Calculations on tin monocarbide (P3m1, no. 156) ((0001) in-plane biaxial strain of +0.8%) with PBEsol0 yield a theoretical bandgap energy of 2.2 eV.

Calculations on ZrWMo (I4mm, no. 107) with r²SCAN yield a DOS within ~0.2 eV of E_F of 0.677 states/eV per atom, a ⟨v_F⟩ of 5.081 10⁵ m/s, a Drude ħω_p (rms average over x, y and z) of 5.816 eV, a bare in-plane plasma frequency ω_p,ab of 6.389 eV, an intraband plasma energy for polarisation parallel to the c axis of 4.453 eV and a ρ × λ (directional average) of 8.925 10⁻¹⁶ Ω m².